DFT results

1. Cd2MnNiO4 (P3m1), 2/2 SL: DFT-HSE06 (remark: not the ground state) net spin moment 0.9 Bohr magnetons per atom
2. cobalt ditelluride, free-standing 2D crystal, 180°-twisted bilayer, Te-on-Te stacking: DFT-r2SCAN N(E) within ~0.2 eV of E_F 0.513 states/eV per atom
3. Zn4Se2TeS (Pm), 1 + 1 superlattice: SevenNet-l3i5 (machine-learned potential) heat of formation -0.6 eV atom⁻¹
4. FeSeS (Pmn21): DFT-PBEsol electron effective mass 1.40 m₀
5. stannic sulfide, free-standing 2D crystal, 180°-twisted bilayer, S-on-S stacking: DFT-HSE06 VBM depth below vacuum 7.3 eV
6. wolframite-type scandium orthoniobate (P2/c): MACE-MPA-0 (machine-learned potential) mean atomic volume 12 A^3/atom
7. MoO3 (Pm-3m): DFT-PBE heat of formation -1.9 eV atom⁻¹ [experiment: MoO3 (molybdite, Pnma): formation enthalpy = -745.2 kJ/mol (298 K)]
8. B2CTe, sheet, two layers, parallel, B over B: DFT-PBEsol N(E) within ~0.2 eV of E_F 0.200 states/eV per atom
9. Pd2AgSn (Fm-3m): DFT-r2SCAN (remark: doubtful: it includes the strain energy of another functional's geometry) heat of formation -0.4 eV atom⁻¹
10. LiCdB2 (P-6m2), 3 + 3 superlattice: PET-OMat-S (machine-learned potential) heat of formation 0.2 eV atom⁻¹
11. YScAlInN4 (Cm), 1/1 SL: SCAN (remark: doubtful: it includes the strain energy of another functional's geometry) heat of formation -1.3 eV atom⁻¹
12. SiC3 (P-4m2): DFT-PBEsol heat of formation 0.4 eV atom⁻¹